DFT results

A C interstitial defect (C_i) in α-quartz germanium(IV) oxide was studied in r²SCAN with HSE06 band edges (remark: a lower state may be missing), where its zero-phonon line for hole capture in charge state +1 equals 3.12 eV, its lattice relaxation energy for hole capture by the +1 charge state equals 2.99 eV, its average phonon energy for hole capture in charge state +1 equals 26 meV, its lower bound on the electron–phonon coupling strength (Huang–Rhys S) for hole capture at defect charge +1 equals 113.3 and its ΔEb (classical, nonradiative hole capture, q = +1) equals 0.00 eV.
wz-GaN with a cation-site Sc concentration of 50% ((0001) film at +1% biaxial strain, one quasi-random Ga24Sc24N48 cell, single domain) was studied in r²SCAN+rVV10 (remark: this method missed its lab check), where its d33,eff of a clamped film along the film normal equals 24.57 pm/V.
An In atom (bonded to 6 O; 2.67 Å from the defect) at interstitial H (charge -1; as a hydroxyl; nearest metals Zn at 2.6 Å, In at 2.7 Å, In at 2.7 Å, In at 2.7 Å and In at 2.9 Å) in melt-quenched amorphous InGaZnO4 (quench rate 270 K/ps) was studied in r²SCAN (remark: such values missed their lab check, which had only other elements; a learned potential made the glass; it may ionize in a larger cell; metals trap two of the electrons, and in HSE06 such forms are almost never as stable as charge +1), where its ¹¹⁵In NMR quadrupolar coupling parameter C_Q equals 272 MHz and its EFG asymmetry parameter η equals 0.27.
Within rev-vdW-DF2//PBE0-D3(BJ), the gas-phase reaction cyclo[C(CH(CH3)2)CH2CH2CH(CH3)CH2CH] → cyclo[C(CHCH3)CH2CH2CH(CH3)CH2CH] + CH3 is found to have a 298 K enthalpy of reaction of 297.0 kJ/mol.